| Formula | Case | Functional | Remark | Result |
|---|---|---|---|---|
| rhombohedral LaAlO3 | migration of the Mn interstitial, path: the lowest for long-range travel, charge +2 | r2SCAN | rough, as the host's stress is far from linear; a rival form or path lies close; the supercell may bias an open shell's anisotropy; not checked against measurements | slope of the migration barrier with tensile biaxial strain in the (001) plane -171 meV/%; slope of the migration barrier with tensile strain under uniaxial stress along [100] (minimum over orientations) -251 meV/%; slope of the migration barrier with tensile strain under uniaxial stress along [100] (maximum over orientations) 118 meV/% |
| c-In2O3 | migration of the Ni interstitial, path: the lowest for long-range travel, charge +2 | HSE06 | the supercell may bias an open shell's anisotropy; a loosely converged saddle; not checked against measurements | slope of the migration barrier with tensile biaxial strain in the (001) plane (minimum over orientations) -125 meV/%; slope of the migration barrier with tensile biaxial strain in the (001) plane (maximum over orientations) -26 meV/%; slope of the migration barrier with tensile strain under uniaxial stress along [110] (minimum over orientations) -78 meV/%; slope of the migration barrier with tensile strain under uniaxial stress along [110] (maximum over orientations) 42 meV/% |
| sinoite (Si2N2O) | migration of the Hf interstitial, path: the lowest for long-range travel along one line, charge +2 | PBEsol | the supercell may bias an open shell's anisotropy; not checked against measurements | slope of the migration barrier with tensile biaxial strain in the (001) plane -110 meV/%; slope of the migration barrier with tensile strain under uniaxial stress along [100] -24 meV/% |
| zircon (ZrSiO4) | migration of the Mn interstitial, path: the lowest for long-range travel along one line, charge +3 | r2SCAN | the supercell may bias an open shell's anisotropy; not checked against measurements | slope of the migration barrier with tensile biaxial strain in the (001) plane -48 meV/%; slope of the migration barrier with tensile strain under uniaxial stress along [100] -23 meV/% |